Computed values

compound	case	method	remark	result
otherwise H-covered Si(001)-(2×1) with SB steps (rebonded)	reaction PCl3(g) → PCl2* + Cl* (dissociative adsorption) at two neighbouring rebonded atoms at a step's foot (bare Si and bare Si), 4.73 nm² surface cell	r²SCAN+rVV10	not checked against measurements	ΔE$_{ads}$ before reaction (negative if bound) -1.55 eV; energy of the product relative to the separated reactants -3.39 eV
F-terminated α-quartz SiO$_2$(0001) (9.7 F/nm²)	etch step (*O)2SiF2 + COF2(g) → (*O)SiF3 + *OCOF (COF2 breaking the Si-O back bond), 1.44 nm² surface cell	r²SCAN+rVV10	not checked against measurements	energy of adsorption before reaction (negative = favourable) -0.30 eV; E(product) − E(separated reactants) 0.45 eV; reaction energy from separated reactants to product at the most favorable site found 0.29 eV